First-principles data

| Compound | Symmetry | Case | Theory | Remark | Substitution energy [eV] |
|---|---|---|---|---|---|
| Heusler AlCo<sub>2</sub>Ta | - | substitutional Li on the Al site (Li<sub>Al</sub>), 1 in every 8 substituted | SevenNet-0 (machine-learned potential) | - | 1.34 |
| niobium oxide Nb<sub>2</sub>O<sub>5</sub> | P-1, No. 2 | substitutional Ru on the Nb site (Ru<sub>Nb</sub>), 1 in every 8 substituted | GGA-PBEsol | doubtful: it relaxed to a cell whose proportions differ from the given one's by over 8% | 7.24 |
| AlGa<sub>3</sub>N<sub>3</sub>As | Pm, No. 6 | substitutional Hg on the Ga site (Hg<sub>Ga</sub>) (site 4 of 6), 1 in every 12 substituted | GGA-PBEsol | doubtful | 1.29 |
| Ge | P-3m1, No. 164 | Cr at a substitutional site (Cr<sub>Ge</sub>), 1 in every 36 substituted | vdW-DF-cx | doubtful: it includes the strain energy of another functional's geometry | 2.22 |
| SrIrZn<sub>2</sub> intermetallic | R3m, No. 160 | substitutional Y on the Sr site (Y<sub>Sr</sub>), 1 in every 8 substituted | r²SCAN+SOC | doubtful: it includes the strain energy of another functional's geometry | -0.46 |
| chalcopyrite CdGeAs<sub>2</sub> | - | substitutional Ga on the Ge site (Ga<sub>Ge</sub>), 1 in every 8 substituted | GGA-PBEsol | - | -0.04 |
| hafnium niobium nitride HfNbN<sub>2</sub> | P-6m2, No. 187 | substitutional Ta on the Nb site (Ta<sub>Nb</sub>) (site 1 of 2), 1 in every 12 substituted | r²SCAN | - | 0.10 |
| hafnium zirconium tantalum selenide HfZrTa<sub>2</sub>Se<sub>8</sub> | Cm, No. 8 | substitutional I on the Se site (I<sub>Se</sub>) (site 6 of 8), 1 in every 16 substituted | mBEEF | doubtful: it includes the strain energy of another functional's geometry | 0.29 |
| monoclinic Y2O3 | C2/m | Sc substituting for Y (site 1 of 3), 1 in 18 | HSE | doubtful: it includes the strain energy of another functional's geometry | 0.50 |
| Zr<sub>2</sub>Pt<sub>2</sub>GaBi intermetallic | I-42d, No. 122 | substitutional Si on the Ga site (Si<sub>Ga</sub>), 1 in every 4 substituted | vdW-DF-C09 | doubtful: it includes the strain energy of another functional's geometry | 0.50 |
| hexagonal InGdO<sub>3</sub> | - | substitutional Mn on the In site (Mn<sub>In</sub>), 1 in every 6 substituted | GGA-PBEsol | - | -0.08 |
| Mg<sub>3</sub>Sc<sub>12</sub>Zr intermetallic | P4/mmm, No. 123 | substitutional Hf on the Sc site (Hf<sub>Sc</sub>) (site 2 of 5), 1 in every 24 substituted | GGA-PBEsol | - | 0.01 |
| hafnium tin sulfide HfSnS<sub>4</sub> | P3m1, No. 156 | substitutional Nb on the Hf site (Nb<sub>Hf</sub>) (site 1 of 2), 1 in every 6 substituted | r²SCAN+D3(BJ) | - | 2.50 |
| HfZrMoRh intermetallic | P4mm, No. 99 | substitutional Pd on the Rh site (Pd<sub>Rh</sub>), 1 in every 8 substituted | r²SCAN | - | 0.28 |
| CrRh<sub>3</sub> intermetallic | P-6m2, No. 187 | substitutional Ni on the Rh site (Ni<sub>Rh</sub>) (next to 3 Cr and 9 Rh), 1 in every 27 substituted | GGA-PBEsol | - | 0.36 |
| La-Sc-Cu compound LaScCu4 | Cmmm | Co on the Cu site (Co_Cu), 1 in 16 | optB88-vdW | doubtful: it includes the strain energy of another functional's geometry | 0.23 |
| Ba<sub>3</sub>SiCl<sub>2</sub> | Immm, No. 71 | substitutional Se on the Cl site (Se<sub>Cl</sub>), 1 in every 10 substituted | GGA-PBEsol | doubtful: it relaxed to a cell whose proportions differ from the given one's by over 8% | 0.33 |
| YMnPt<sub>6</sub> intermetallic | P4/mmm, No. 123 | substitutional Fe on the Pt site (Fe<sub>Pt</sub>) (next to 8 Pt and 4 Y), 1 in every 24 substituted | PET-OMat-S (machine-learned potential) | - | 1.38 |
| chalcopyrite ZnSnP2 | I-42d | Ag substituting for Zn, 1 in 8 | HSE | doubtful: it includes the strain energy of another functional's geometry | 1.91 |
| Hf6VAs2 | P31m | Zr substituting for Hf (12-fold site), 1 in 18 | HSE | doubtful: it includes the strain energy of another functional's geometry | -0.08 |
| In<sub>2</sub>ZnSiO<sub>6</sub> | R-3, No. 148 | substitutional Cd on the Zn site (Cd<sub>Zn</sub>), 1 in every 4 substituted | r²SCAN | - | 1.14 |
| AlBaBO<sub>3</sub>F<sub>2</sub> | P-62c, No. 190 | substitutional P on the O site (P<sub>O</sub>), 1 in every 18 substituted | r²SCAN | - | 8.01 |
| Al<sub>7</sub>P<sub>2</sub>As<sub>3</sub>Sb<sub>2</sub> | R3m, No. 160 | substitutional C on the P site (C<sub>P</sub>) (site 2 of 2), 1 in every 8 substituted | DFT-LDA | doubtful: it includes the strain energy of another functional's geometry | 2.40 |
| Ca<sub>2</sub>Cu<sub>7</sub>Al<sub>3</sub> intermetallic | P2/m, No. 10 | substitutional In on the Al site (In<sub>Al</sub>) (next to 2 Al and 6 Cu), 1 in every 6 substituted | HSE | doubtful: it includes the strain energy of another functional's geometry | 0.30 |
| Ti<sub>4</sub>C<sub>3</sub>N | Pm-3m, No. 221 | substitutional P on the N site (P<sub>N</sub>), 1 in every 4 substituted | DFT-LDA | doubtful: it includes the strain energy of another functional's geometry | 4.11 |
| calcium cobalt arsenide CaCo<sub>6</sub>As<sub>4</sub> | P-6m2, No. 187 | substitutional Ni on the Co site (Ni<sub>Co</sub>) (11-fold site), 1 in every 18 substituted | SOGGA | - | -0.03 |
| tantalum niobium aluminum boride TaNb<sub>2</sub>AlB<sub>8</sub> | P6/mmm, No. 191 | substitutional S on the B site (S<sub>B</sub>) (site 2 of 2), 1 in every 32 substituted | GGA-PBEsol | - | 3.67 |
| WTaS<sub>3</sub>Se | P1, No. 1 | substitutional Bi on the Se site (Bi<sub>Se</sub>) (next to 2 Ta and 1 W), 1 in every 4 substituted | r²SCAN | doubtful: it includes the strain energy of another functional's geometry | 2.01 |
| Zn<sub>2</sub>PN<sub>3</sub> | Cmc2<sub>1</sub>, No. 36 | substitutional Pt on the Zn site (Pt<sub>Zn</sub>), 1 in every 12 substituted | r²SCAN | - | 4.26 |
| SrScPt2In | I-4m2 | Nb substituting for Sc, 1 in 5 | PET-OMat-S (machine-learned potential) | - | 1.76 |
| AlB2-type HfB2 | P6/mmm | W substituting for Hf, 1 in 8 | GGA-PBEsol | - | 2.67 |
| MgZrCo<sub>4</sub> intermetallic | F-43m, No. 216 | substitutional Al on the Mg site (Al<sub>Mg</sub>), 1 in every 4 substituted | HSE | doubtful: it includes the strain energy of another functional's geometry | -1.00 |